a zinc-blende cadmium(II) selenide(110) slab (4.3 Å thick film) was studied in PBE0@PBE, where its calculated smallest direct gap equals 3.449 eV. In the lab, bulk CdSe (zincblende, F-43m) shows a band gap of 1.7 eV (300 K). a monoclinic InGaO$_{3}$(100) slab (12.7 Å thick film) was studied in PBEsol, where its calculated band gap equals 1.83 eV. Measurements on bulk InGaO3 (β-Ga2O3 type, C2/m) find a band gap of 3.3 eV (approximate). TiCrC$_{2}$ in R-3m, No. 166 was studied in PBEsol, where its formation energy equals -0.44 eV/atom. a LiTlGe(10-10) slab in P6$_{3}$mc, No. 186 (11.7 Å thick film) was studied in PBEsol, where its density of states within about 0.2 eV of the Fermi level equals 0.234 states/eV per atom. Within WC, a film with its surfaces parallel to the (110) planes of columbium (Nb) (with a thickness of about 12 Å) is found to have a density of states within about 0.2 eV of the Fermi level of 1.425 states/eV per atom. W$_{3}$Ta$_{2}$MoB$_{2}$P$_{2}$ in Pm, No. 6 was studied in PBEsol, where its formation energy equals -0.41 eV/atom. an In$_{2}$GaP$_{3}$(100) slab in I-4m2, No. 119 (8.1 Å thick film) was studied in PBE+D3(BJ), where its electron affinity equals 4.00 eV. Within PBE, a (001)-oriented surface of elemental iron (Fe) in Fm-3m, No. 225 (6.8 Å thick film) is found to have a density of states within about 0.2 eV of the Fermi level of 0.966 states/eV per atom and a spin polarisation near the Fermi level of -39.37 %. ordered Si$_{0.375}$Ge$_{0.625}$ in P-43m, No. 215 was studied in GFN1-xTB (tight binding), where its highest zone-centre vibration of the computed cell equals 326.7 cm⁻¹ and its energy of mixing from Ge and Si in the Fd-3m structure equals -46.93 meV/atom. a cristobalite silicon(IV) oxide(100) slab in P4$_{1}$2$_{1}$2, No. 92 (10.1 Å thick film) was studied in PBEsol, where its ionization potential equals 7.79 eV. Experimentally, SiO2 (amorphous) has an ionisation energy of 9.4 eV. Within HSE06@PBE, a 2D form of ordered In$_{0.5}$Ga$_{0.5}$Se in R3m, No. 160 (4L) is found to have a calculated band gap of 1.12 eV. Within PBEsol, ordered W$_{0.8}$Mo$_{0.2}$N in P-6m2, No. 187 is found to have a density of states within about 0.4 eV of the Fermi level of 0.531 states/eV per atom. Within PBE, a cristobalite-type aluminium orthophosphate(100) slab in I-4, No. 82 (5.1 Å thick film) is found to have an electron affinity of 2.75 eV. Zn$_{5}$SSe$_{2}$Te$_{2}$ in R3m, No. 160 was studied in Stillinger-Weber (force field), where its bulk modulus equals 86 GPa. A neutral Se interstitial (Se_i) in Cd3SSeTe in P3m1 (24-atom cell, from the pure elements) was studied in PBE, where its formation energy equals 1.30 eV. Within PBE, the neutral Si vacancy in zinc-blende Si$_{0.5}$Ge$_{0.5}$ (32-atom supercell) (remark: doubtful: the moment doesn't fit the electron count, so bands are partly filled on this k-mesh) is found to have a calculated gap between filled and empty levels of 0.000 eV.